With r²SCAN, we obtain for banalsite (Na2BaAl4Si4O16) (#45) a formation enthalpy of -3.13 eV per atom.
Calculations on monoclinic RbNaRu2O8 (#13) with r²SCAN yield a formation enthalpy of -1.17 eV per atom.
With r²SCAN, we obtain for monoclinic Pd7Au5 (#12) a formation enthalpy of -0.06 eV per atom.
Calculations on tetragonal Ba8Bi4O17 (#107) with r²SCAN yield a formation enthalpy of -2.15 eV per atom.
Calculations on triclinic KAc(SO4)2 (#2) with r²SCAN yield a formation enthalpy of -2.32 eV per atom.
With r²SCAN+rVV10, we obtain for orthorhombic C3H3F3NNaO3S (#62) a formation enthalpy of -1.06 eV per atom.
With r²SCAN, we obtain for orthorhombic Y2Ni2Ag (#65) a formation enthalpy of -0.36 eV per atom.
With r²SCAN, we obtain for tetragonal SmRh2Si2 (#139) a formation enthalpy of -1.19 eV per atom.
Calculations on hexagonal Ti4C3As (#194) with r²SCAN yield a formation enthalpy of -1.00 eV per atom.
With r²SCAN+U, we obtain for clinopyroxene CaFeGe2O6 a formation enthalpy of -2.21 eV per atom.
With r²SCAN, we obtain for Sc2MgRh (Fm-3m) a formation enthalpy of -0.47 eV per atom.
With r²SCAN, we obtain for tetragonal BaCo2N2 (#140) a formation enthalpy of -0.37 eV per atom.
Calculations on orthorhombic CsNiUS3 (#63) with r²SCAN+rVV10 yield a formation enthalpy of -1.49 eV per atom.
With r²SCAN, we obtain for RbK2CuF8 (P2/m) a formation enthalpy of -2.15 eV per atom.
Calculations on tetragonal BaMg4 (#139) with r²SCAN yield a formation enthalpy of 0.00 eV per atom.
Calculations on triclinic YbMnF6 (#2) with r²SCAN+U yield a formation enthalpy of -3.40 eV per atom.
Calculations on hexagonal HfPdIn (#190) with r²SCAN yield a formation enthalpy of -0.61 eV per atom.
Calculations on tetragonal BaMg4Si3 (#123) with r²SCAN yield a formation enthalpy of -0.34 eV per atom.
Calculations on trigonal ZnInMoF6 (#149) with r²SCAN+U yield a formation enthalpy of -2.47 eV per atom.
With r²SCAN+rVV10, we obtain for FrSbO3 (R-3) a formation enthalpy of -1.73 eV per atom.
With r²SCAN+rVV10, we obtain for tetragonal Rb2RaBr4 (#122) a formation enthalpy of -2.22 eV per atom.
With r²SCAN, we obtain for cubic TiWCrMn (#216) a formation enthalpy of 0.01 eV per atom.
With r²SCAN, we obtain for monoclinic CoRuAs4 (#10) a formation enthalpy of -0.34 eV per atom.
With r²SCAN, we obtain for hexagonal ZrPdIn (#194) a formation enthalpy of -0.65 eV per atom.
With r²SCAN, we obtain for Ca2MgAu9Zn2 (C222) a formation enthalpy of -0.53 eV per atom.
Calculations on monoclinic Cu3Ga2(SeO3)6 (#14) with r²SCAN+U yield a formation enthalpy of -1.11 eV per atom.
With r²SCAN, we obtain for ScHfB4 (Immm) a formation enthalpy of -1.00 eV per atom.
Calculations on orthorhombic CaAuCd (#62) with r²SCAN yield a formation enthalpy of -0.67 eV per atom.
Calculations on hexagonal ZrPtSn (#186) with r²SCAN yield a formation enthalpy of -0.97 eV per atom.
Calculations on orthorhombic CaCu5Al7 (#44) with r²SCAN yield a formation enthalpy of -0.31 eV per atom.
With r²SCAN+rVV10, we obtain for monoclinic AgBiSn2Te4 (#10) a formation enthalpy of -0.21 eV per atom.
With r²SCAN, we obtain for tetragonal Ti5MnGa2 (#139) a formation enthalpy of -0.28 eV per atom.